Computed values

Q: What does GGA-PBEsol give for AuPd2Zn [I4/mmm] (remark: without LO-TO splitting)?
A: The highest phonon wavenumber at q = 0 (without LO–TO splitting) is 200 cm^-1.